* amorphous InGaZnO4, Ga atom (bonded to 4 O at 1.83 to 1.94 Å), defect-free, quenched sample 5: HSE06 on r2SCAN geometries (remark: such values missed their lab check; a learned potential made the glass) quadrupole coupling C_Q of ⁷¹Ga 19.9 MHz